With r2SCAN, we obtain for the point defect S_O (site 2 of 2) in 6H-BaRuO3 (No. 194) (1 in 18) a lattice constant a of 5.783 Å, a lattice constant c of 14.20 Å, a mean distance from the doped site to its 2 nearest neighbours of 2.274 Å and a change in volume per atom of 4.236 %.

Calculations on an intermetallic ZrCuGa(110) slab (No. 216) (12.5 Å film) with HSE06 (remark: doubtful: it includes the strain energy of another functional's geometry) yield a surface energy of 2.08 J/m2.

Calculations on an atomically thin sheet of WMoS3Se (No. 12) (3 layers) with HSEsol (remark: doubtful) yield an electron affinity of 3.90 eV.

Calculations on the point defect In_Si in Ta5B2Si (No. 69) (1 in 4) with r2SCAN yield a substitution energy of 3.44 eV.

With EAM (force field), we obtain for intermetallic Ni7Cu2 (No. 189) (remark: without LO-TO splitting) a highest zone-center phonon of 280 cm-1.

With HSE06, we obtain for a HfCuGeSi(101) slab (No. 129) (10.3 Å film) a theoretical band gap of 0.00 eV.

Calculations on the (110) surface of Cu2HgGeS2Se2 (Fmm2) (8.4 Å film) with HSE06 yield a theoretical smallest direct gap of 0.257 eV.

Calculations on ScFe2SiC (Cmcm) with PBEsol yield an elastic Debye temperature of 583.0 K.

With r2SCAN, we obtain for a cubic UNi2Sn(110) slab (9.0 Å film) a density of states within about 0.2 eV of the Fermi level of 1.064 states/eV per atom, a spin polarisation near the Fermi level of 45.19 % and a largest spin moment on one atom of 2.314 μB.

Calculations on a neutral Pd-on-Fe antisite (next to 2 Fe and 10 Pd) in Fe3Pd5 (Cmmm) (32-atom cell, Fe-rich) with PBEsol yield a formation energy of 0.01 eV.

Calculations on Ca3NiAl3Si2 (P-62m) with BLYP yield a theoretical band gap of 0.00 eV.

Calculations on an intermetallic Sr2Ag2In(100) slab (No. 15) (15.4 Å film) with PBEsol yield a surface energy of 0.63 J/m2.

With PBEsol, we obtain for Cs4H2FBr (No. 47) an elastic Debye temperature of 139.2 K.

With SevenNet-l3i5 (machine-learned potential), we obtain for Zr4CO (No. 10) a volume of 16.4 Å³/atom.

Calculations on the point defect Va_In (q = 0) (3-fold site) in intermetallic BaPtIn5 (No. 123) (28-atom cell, from the pure elements) with r²SCAN+SOC yield a formation energy of 0.84 eV.

With SevenNet-l3i5 (machine-learned potential), we obtain for intermetallic TiPdNiAl (No. 216) (remark: without LO-TO splitting) a highest zone-center phonon of 254 cm-1.

With HSE06, we obtain for a neutral Pd vacancy (4-fold site) in PdAgO2 (P2/m) (24-atom cell, from the pure elements) (remark: doubtful: it includes the strain energy of another functional's geometry) a formation energy of 4.24 eV.

With PBEsol, we obtain for intermetallic AuCu2 (No. 139) a density of states within about 0.4 eV of the Fermi level of 0.307 states/eV per atom.

Calculations on Cd2ZnSSe2 (No. 6) with DD-r²SCANH yield a theoretical widest gap near the Fermi level of 2.117 eV and a theoretical gap between filled and empty levels of 2.117 eV.

Calculations on intermetallic Pd2CoNi3Sn8 (No. 1) with MACE-MPA-0 (machine-learned potential) yield a formation energy of -0.29 eV/atom.

With HSE06, we obtain for O substituting for C (site 2 of 2) in Ta4AlC3 (P63/mmc) (16.7% O) (remark: doubtful: the cells may differ in a second way, such as a distortion that only some of them made, so their differences needn't come from the stated change) a density of states within about 0.4 eV of the Fermi level of 0.294 states/eV per atom.

Calculations on the point defect Sc_Ta in anti-CdI2-type Ta2C (1 in 18) with r2SCAN yield a lattice constant a of 3.116 Å, a lattice constant c of 4.958 Å, a mean distance from the doped site to its 3 nearest neighbours of 2.262 Å and a change in volume per atom of 0.694 %.

With HSE06, we obtain for the point defect Va_Sc (q = 0) in intermetallic ScPt7 (No. 225) (32-atom cell) a density of states within about 0.4 eV of the Fermi level of 0.802 states/eV per atom.

With r2SCAN, we obtain for the point defect Fe_Al in intermetallic LaPtNiAl (No. 160) (1 in 8) a density of states within about 0.4 eV of the Fermi level of 0.565 states/eV per atom, a spin polarisation near the Fermi level of -8.84 % and a largest spin moment on one atom of 3.049 μB.